We ran r2SCAN on K$_4$CdP$_2$ [No. 166] and found that its net spin moment is 0.00 Bohr magnetons per atom. When CrAl$_{15}$Sb$_{12}$As$_4$ [No. 160] is calculated with r²SCAN+rVV10, the net spin moment is 0.00 Bohr magnetons per atom. When LaAl$_5$ [No. 191] is calculated with r2SCAN, the net spin moment is 0.00 Bohr magnetons per atom. When CuAlTeSe [No. 24] is calculated with r²SCAN+rVV10, the net spin moment is 0.00 Bohr magnetons per atom.